Calculated properties

Co3Al2B2 (space group Cmmm) by r²SCAN -> density of states within about 0.2 eV of the Fermi level 0.615 states/eV per atom
ordered Hf0.75Ti0.25Ir (space group #44), -1.5% (100) biaxial strain by mBEEF -> density of states within about 0.2 eV of the Fermi level 0.632 states/eV per atom, energy relative to the unstrained cell 10.57 meV/atom, mean in-plane stress, positive in tension -6.793 GPa
Sc2Ni4BCSi2 (space group Amm2) by vdW-DF3-opt2 -> density of states within about 0.2 eV of the Fermi level 0.685 states/eV per atom
YRu2GeSi (space group #107) by WC (remark: doubtful: the average over energy may be far from the value at the Fermi level itself, and can even change the other way) -> density of states within about 0.2 eV of the Fermi level 0.514 states/eV per atom
Ru2PdAl3 (space group #65) by DFT-LDA -> density of states within about 0.2 eV of the Fermi level 0.224 states/eV per atom
B19 MoRh, uniaxial strain ∥ [010]: +1.2% by HSE -> density of states within about 0.2 eV of the Fermi level 0.611 states/eV per atom, mean Fermi velocity 6.192 10⁵ m/s, energy relative to the unstrained cell 3.260 meV/atom, uniaxial stress, positive in tension 5.963 GPa
Ta3Nb5Pt2 (space group Amm2), +3.6% shear strain between [010] and [100] by DFT-LDA -> density of states within about 0.2 eV of the Fermi level 1.071 states/eV per atom, energy relative to the unstrained cell 5.676 meV/atom, shear stress 3.156 GPa
TiPt2Se6 (space group #164) by r²SCAN -> density of states within about 0.2 eV of the Fermi level 0.192 states/eV per atom